Computed values

compound & space group & case & theory & remark & result \\
\hline
Ca-In-Bi compound Ca$_{2}$InBi$_{5}$ & I4/mmm & neutral vacancy on the bismuth sublattice (next to 8 Bi and 4 Ca), supercell of 32 atoms & HSE & - & D(E) averaged from about 0.4 eV below to about 0.4 eV above E$_{F}$ 0.431 states/eV per atom \\
Pt5InBi & P4/mmm & Sn substituting for Bi, 1 in 4 & HSE & - & D(E) averaged from about 0.4 eV below to about 0.4 eV above E$_{F}$ 0.245 states/eV per atom \\
SrY2O4 & Fd-3m & - & LDA (VWN) & - & hole effective mass m$_{h}$* harmonically averaged over directions 1.536 mₑ \\
ZrHfCSi & - & (110)-oriented film, thickness ≈ 12 Å, indices referred to the ordered cell, Al substituted for the outermost Si & r²SCAN & - & D(E) averaged from about 0.2 eV below to about 0.2 eV above E$_{F}$ 0.453 states/eV per atom \\
CaC6 & R-3m & - & HSE & doubtful: it includes the strain energy of another functional's geometry & formation energy from the elements -0.06 eV/atom \\
NiAs-type SnPt & - & bismuth-on-tin substitution, on 1 of 16 sublattice sites & r²SCAN & - & a 4.156 angstrom; lattice constant c 5.484 angstrom; ⟨d⟩ from the doped site to its 6 NNs 2.828 angstrom; ΔV$_{atom}$/V$_{atom}$ 0.841 % \\
Ti$_{6}$SnSb$_{2}$ (titanium tin antimonide) & P$\bar{6}$2m & (10$\bar{1}$0)-oriented surface, 6.2 Å slab & r²SCAN & - & surface formation energy 1.59 J/m^2 \\
GdTlS$_{2}$ (gadolinium thallium sulfide) & R$\bar{3}$m & neutral vacancy on the sulfur sublattice, pure-element reservoirs, 28-atom supercell & r²SCAN & - & E$_{f}$ 4.28 eV \\